First-principles data

When a rearranged form of amorphous InGaZnO4 with OH, after adsorbing 5.2 HCl per nm² (1.16 nm² cell) is calculated with r2SCAN+rVV10 (remark: a rebuilt layer, which a real surface needn't reach; one patch of a glass that a learned potential made), the mean Bader charge before the modification (surface O bonded to 1 H of the added atoms) is -1.30 e, the mean Bader charge after the modification (surface O bonded to 1 H of the added atoms) is -1.28 e, the mean length of the intact back bonds to Ga, In, Zn before the modification (surface O bonded to 1 H of the added atoms) is 1.917 Å and the mean length of the intact back bonds to Ga, In, Zn after the modification (surface O bonded to 1 H of the added atoms) is 1.980 Å.